First-principles data

When the (120) Ca2InPN4 surface (Pmn2_1, no. 31) is calculated with LDA, the γ_surf is 1.07 J/m².

When the (10-11) HfZr3 surface (P6/mmm, no. 191) is calculated with r²SCAN, the γ_surf is 2.04 J/m².

We ran r²SCAN on the (110) surface of Ti5Os (Cmmm) and found that its γ_surf is 2.23 J/m².

When the (112) Zr2CuSi2 surface (C2/m, no. 12) is calculated with r2SCAN+rVV10, the γ_surf is 2.14 J/m².

When the (101) CaMg3Cu surface (Pnma, no. 62) is calculated with r²SCAN, the γ_surf is 0.68 J/m².

When the (10-11) TiMnGe surface (P-62m, no. 189) is calculated with r²SCAN, the γ_surf is 1.91 J/m².

We ran r2SCAN+rVV10 on the (0001) CaBi2S4 surface (R-3m, no. 166) and found that its γ_surf is 0.14 J/m².

When the (103) surface of ThCo2Ge2 (I4/mmm) is calculated with r²SCAN, the γ_surf is 1.34 J/m².

We ran r²SCAN on the (310) Ho3Co4Ga4 surface (I-43m, no. 217) (spin-restricted) and found that its γ_surf is 1.70 J/m².

We ran r²SCAN on the (032) surface of Li2BeSiO4 (Pc) (remark: may be polar) and found that its γ_surf is 1.04 J/m².

We ran r²SCAN on the (100) Cu2SiTeS2 surface (Cmc2_1, no. 36) and found that its γ_surf is 0.30 J/m².

When the (011) Zr6C2O surface (Pnnm, no. 58) is calculated with r²SCAN, the γ_surf is 2.00 J/m².